{"formula": "Cs₄NiO₅", "sg": "C2/m, monoclinic", "xc": "r²SCAN+U", "calculated least direct gap [eV]": 0.29}
{"formula": "K3AgAu2Bi2", "sg": "C2/m", "xc": "HSE06", "calculated least direct gap [eV]": 1.60}
{"formula": "ZnHf(BO₃)₂", "sg": "P3̄1c, trigonal", "xc": "PBE", "calculated least direct gap [eV]": 4.51}
{"formula": "LiCaN", "sg": "F4̄3m, cubic", "xc": "r²SCANh", "calculated least direct gap [eV]": 3.53, "density [g/cm³]": 2.43}
{"formula": "Tl3AlF6", "sg": "C2/m", "xc": "PBE0", "calculated least direct gap [eV]": 6.10, "density [g/cm³]": 6.95}
{"formula": "K2Ni2Br3Cl3", "sg": "P63/mmc", "xc": "r²SCAN+rVV10", "calculated least direct gap [eV]": 2.16}
{"formula": "Sr₂NbMoO₆", "sg": "P1̄, triclinic", "xc": "HSE06", "calculated least direct gap [eV]": 1.68, "density [g/cm³]": 5.92}
{"formula": "LuAlO₃", "sg": "Cmcm, orthorhombic", "xc": "HSE06", "calculated least direct gap [eV]": 5.52}
{"formula": "KAg₃O₂", "sg": "Cmme, orthorhombic", "xc": "r2SCAN", "calculated least direct gap [eV]": 1.65}
{"formula": "SrV2O6", "sg": "C2/m", "xc": "HSE06", "calculated least direct gap [eV]": 4.19}
{"formula": "KCu₂TaS₄", "sg": "Ama2, orthorhombic", "xc": "HSE06", "calculated least direct gap [eV]": 3.04}
{"formula": "Ag2PdCl6", "sg": "Pnnm", "xc": "HSE06", "calculated least direct gap [eV]": 1.06}
{"formula": "Rb₂(N₃)I", "sg": "P4/mbm, tetragonal", "xc": "HSE06", "calculated least direct gap [eV]": 5.44}
{"formula": "NaCuV2O6", "sg": "R3", "xc": "r2SCAN", "calculated least direct gap [eV]": 0.91}
{"formula": "FeMoO₄", "sg": "Cmmm, orthorhombic", "xc": "r²SCAN+U", "calculated least direct gap [eV]": 1.48}
{"formula": "Hg₂SiTe₄", "sg": "I4̄, tetragonal", "xc": "HSE06", "calculated least direct gap [eV]": 1.26}